Calculated properties

Within HSE06 hybrid DFT, a platinum-on-hafnium substitution in ordered Hf0.5Zr0.5O2 [#4] (ordered alloy) is found to have a nearest-neighbour Pt–O distance, charge state -1 of 2.02 angstrom, a distance of the Pt atom from the lattice site, charge -1 of 0.31 angstrom, a nearest-neighbour Pt–O distance, charge state -2 of 1.97 angstrom, a distance of the Pt atom from the lattice site, charge -2 of 0.90 angstrom, a nearest-neighbour Pt–O distance, charge state -4 of 2.01 angstrom and a distance of the Pt atom from the lattice site, charge -4 of 1.27 angstrom.